crystal  case  method  remark  isotropic ¹⁷O hyperfine coupling [MHz]  principal ¹⁷O hyperfine value (smallest in size) [MHz]  principal ¹⁷O hyperfine value (middle in size) [MHz]  principal ¹⁷O hyperfine value (largest in size) [MHz]
amorphous Ga-Zn oxide (Ga:Zn = 2:1)  O atom (neighbours Ga at 1.87 Å (which has 3 O), Ga at 1.95 Å (5 O), Zn at 2.10 Å (4 O), Ga at 2.20 Å (5 O); 2.94 Å from the defect) at an O vacancy (charge +1; the missing O was bonded to 2 Ga and 2 Zn; nearest metals Ga at 1.8 Å, Ga at 2.0 Å, Zn at 2.5 Å, Zn at 2.5 Å and Zn at 2.8 Å)  LAK on r2SCAN geometries  not checked against measurements; a learned potential made the glass; this form is never the stable one in HSE06  -55.7  -45.9  -46.2  -75.1